Calculated properties

GaAs(110) (initially clean) + 4.4 HCl(ads) per nm² (surface area of 1.35 nm² per cell) was studied in r2SCAN+rVV10 (remark: from a provisional projection), where its H-As ICOHP (avg.), added H attached to 1 As equals -6.14 eV and its mean hydrogen–arsenic bond order (ICOBI) for added hydrogen bound to 1 As equals 0.93.